Task: estimate the r2SCAN ΔSCF on r2SCAN+rVV10 geometries result for a surface Ir atom (bonded to O and 9 Ir, and to N of the adsorbate; 1.0 Å below the adsorbate-free surface's top heavy atom) beside intact adsorbed NH2 on Ir(111), with a quarter layer of O in fcc hollows (2×2) (coverage 0.98 per nm²).
Answer: binding energy Eb of the iridium 4f7/2 level with respect to the Fermi energy after calibration to one experimental line 60.96 eV, Ir 4f7/2 CLS relative to the substrate component 0.15 eV, Ir 4f7/2 initial-state shift vs. the substrate line 0.07 eV and final-state term of ΔEB(Ir 4f7/2) relative to the substrate peak 0.08 eV